| compound | space group | system | theory | remark | result | observed |
|---|---|---|---|---|---|---|
| InGaTeO<sub>6</sub> | No. 102 | - | r²SCAN+rVV10 | - | mean atomic volume 11.2 A^3/atom | - |
| NaTaB<sub>3</sub> | No. 166 | - | r²SCAN+rVV10 | - | D<sub>calc</sub> 6.82 g/cc; energy relative to competing phases 53 meV per atom; cohesion energy 6.13 eV/atom; electronic density of states at the Fermi level N(E<sub>F</sub>) 0.20 per eV per atom | - |
| LiPtPb | No. 216 | - | r²SCAN+rVV10 | - | shear modulus 10 GPa; elastic modulus (E) 28 GPa | - |
| MgV2O6 | C2/m | ion: Ni2+, site: Mg | NEVPT2 | - | Ni(II) ³T2 crystal-field band energy 0.87 eV; E(³T_1(F)) of Ni²⁺ 1.53 eV; ligand-field excitation energy to the ³T_1(P) state of nickel(II) 3.20 eV | - |
| RuO<sub>2</sub> | No. 87 | - | HSE06 hybrid DFT | - | calculated E<sub>g</sub>^dir 1.05 eV | - |
| Be<sub>4</sub>Ga<sub>8</sub>Sn<sub>4</sub>As<sub>16</sub>H | No. 3 | - | r2SCAN meta-GGA | - | D<sub>calc</sub> 5.18 g/cc; cohesion energy 3.29 eV/atom; electronic density of states at the Fermi level N(E<sub>F</sub>) 0.045 per eV per atom | - |
| Sr<sub>4</sub>SnTeSe(211) surface | No. 24 | - | r²SCAN+rVV10 | may be polar | surface energy σ 0.65 J/m² | - |
| CuAs(0001) surface | No. 194 | - | r2SCAN meta-GGA | - | surface energy σ 0.67 J/m² | - |
| Mn3Pd6Pb | P4/mmm | - | r2SCAN meta-GGA | - | energy relative to competing phases 2 meV per atom; electronic density of states at the Fermi level N(E<sub>F</sub>) 0.23 per eV per atom | - |
| Sc<sub>2</sub>Te<sub>3</sub> | No. 166 | - | HSE06 hybrid DFT | - | calculated energy gap 1.21 eV | - |
| ThHf<sub>2</sub>S<sub>6</sub> | No. 162 | - | r²SCAN+D4 | - | E<sub>f</sub> -1.89 eV/atom | - |
| Ca<sub>15</sub>Sn<sub>17</sub>O<sub>48</sub> | No. 146 | - | B3LYP | - | calculated energy gap 3.06 eV | - |
| Ca<sub>4</sub>Bi<sub>2</sub>O | No. 62 | - | HSE06 hybrid DFT | - | calculated energy gap 1.46 eV | - |
| Ti<sub>3</sub>Co<sub>4</sub>Ga | No. 166 | - | r2SCAN meta-GGA | - | E<sub>f</sub> -0.46 eV/atom | - |
| W<sub>8</sub>Fe<sub>2</sub>Al | No. 65 | - | r2SCAN meta-GGA | - | mean atomic volume 15.2 A^3/atom | - |
| NaCa<sub>15</sub>Y<sub>31</sub>GeO<sub>64</sub> | No. 8 | - | r2SCAN meta-GGA | - | D<sub>calc</sub> 4.24 g/cc; energy relative to competing phases 73 meV per atom; cohesion energy 6.63 eV/atom | - |
| Nb<sub>6</sub>AsS<sub>7</sub> | No. 174 | - | r2SCAN meta-GGA | - | D<sub>calc</sub> 5.11 g/cc; energy relative to competing phases 30 meV per atom; cohesion energy 5.65 eV/atom; electronic density of states at the Fermi level N(E<sub>F</sub>) 0.36 per eV per atom | - |
| TcZn3In8Sn4Sb16 | P-4m2 | - | r²SCAN+rVV10 | - | mean atomic volume 32.9 A^3/atom | - |
| Gd<sub>3</sub>AlO | No. 221 | - | r2SCAN meta-GGA | - | E<sub>f</sub> -1.43 eV/atom | - |
| Y10Rh3Pd27 | I4/m | - | r2SCAN meta-GGA | - | net spin moment 0.05 μB per atom | - |
| 2H-VS<sub>2</sub> | - | - | r2SCAN meta-GGA | - | D<sub>calc</sub> 3.42 g/cc; energy relative to competing phases 17 meV per atom; cohesion energy 4.56 eV/atom | - |
| Rb<sub>2</sub>MgI<sub>2</sub>Cl<sub>2</sub> | No. 139 | - | HSE06 hybrid DFT | - | calculated energy gap 4.65 eV | - |
| fcc La | - | - | r2SCAN meta-GGA | - | bulk modulus K 23 GPa | bulk modulus = 24.8 GPa (fcc) |
| YbY<sub>2</sub>HfSe<sub>6</sub> | No. 146 | point defect V<sub>Se</sub><sup>0</sup> | r2SCAN meta-GGA | - | vacancy-induced change in total magnetic moment 0.00 μB | - |
| LiMg<sub>7</sub>Sn<sub>3</sub>VO<sub>16</sub> | No. 3 | - | r2SCAN meta-GGA | - | E<sub>f</sub> -2.51 eV/atom | - |
| Cs2NaGdHF5 | Amm2 | (100) surface | r2SCAN meta-GGA | - | surface energy σ 0.35 J/m² | - |
| Cu<sub>17</sub>Hg<sub>7</sub>Ge<sub>7</sub>PS<sub>32</sub> | No. 111 | - | r²SCANh | - | D<sub>calc</sub> 5.38 g/cc | - |
| MgTi<sub>2</sub>O<sub>4</sub> | No. 88 | - | r²SCAN+U | - | D<sub>calc</sub> 3.89 g/cc; energy relative to competing phases -13 meV per atom | MgTi2O4 (spinel, Fd-3m): density = 4.05 g/cm³ (pycnometry) |
| EuCu16Cd7Sn8Te24S8 | Cm | - | r²SCAN+rVV10 | the magnetic order is undecided | largest local moment 6.75 μB; magnetisation μ<sub>0M</sub> 0.05 T; ferromagnetic stabilization energy relative to the lowest competing magnetic order 0.0 meV per magnetic atom | - |
| CeIr<sub>3</sub>B | No. 8 | - | r2SCAN meta-GGA | - | mean atomic volume 15.4 A^3/atom | - |
| NaLiZnGeO<sub>4</sub>(110) surface | No. 82 | - | r²SCAN+rVV10 | - | surface energy σ 1.02 J/m² | - |
| Ca<sub>2</sub>ZrO<sub>4</sub>(010) surface | No. 26 | - | r2SCAN meta-GGA | - | non-dissociative H<sub>2</sub> adsorption energy with the r2SCAN functional -0.17 eV | - |